Relaxed structures from a DFT study of the gas-phase protolysis Ti(CH3)2Cp2 + HI → Ti(CH3)2CpI + CpH

They can include metastable forms and fragments. Learned potentials proposed many of the starting structures.

A free molecule (7 C, 11 H, 1 I and 1 Ti atoms, singlet), relaxed in ωB97X-D3(BJ):
20
pbc="F F F"
Ti -0.661 -0.074 0.103
C -0.499 -2.133 0.102
H -0.757 -2.565 -0.878
H -1.267 -2.444 0.833
H 0.483 -2.515 0.422
C -0.457 0.318 2.121
H -1.239 -0.316 2.578
H -0.677 1.37 2.363
H 0.523 0.044 2.542
C 1.076 1.504 -0.052
H 1.328 2.127 0.804
C 1.626 0.233 -0.349
H 2.36 -0.302 0.255
C 1.019 -0.248 -1.535
H 1.219 -1.206 -2.013
C 0.078 0.719 -1.963
H -0.59 0.631 -2.819
C 0.113 1.802 -1.047
H -0.525 2.685 -1.081
I -3.155 0.37 -0.387

An intermediate (12 C, 17 H, 1 I and 1 Ti atoms, singlet), relaxed in ωB97X-D3(BJ):
31
pbc="F F F"
Ti 0.245 -0.115 0.006
C 1.109 0.879 1.633
H 1.606 1.793 1.273
H 1.841 0.27 2.18
H 0.293 1.152 2.326
C 2.067 -0.08 -1.085
H 1.996 -0.531 -2.089
H 2.833 -0.631 -0.519
H 2.412 0.959 -1.189
C 0.079 2.109 -1.353
H 0.976 2.666 -1.619
C -0.686 2.29 -0.234
H -0.526 3.008 0.57
C -1.785 1.301 -0.233
H -2.796 1.724 -0.123
C -1.591 0.527 -1.486
H -2.262 -0.253 -1.84
C -0.488 1.018 -2.138
H -0.086 0.655 -3.085
C 0.757 -2.392 -0.282
H 1.504 -2.713 -1.006
C -0.625 -2.221 -0.53
H -1.124 -2.395 -1.483
C -1.237 -1.793 0.677
H -2.285 -1.539 0.843
C -0.234 -1.699 1.669
H -0.404 -1.344 2.684
C 0.996 -2.064 1.075
H 1.969 -2.059 1.565
I -2.676 0.714 2.975
H -1.879 0.762 0.821
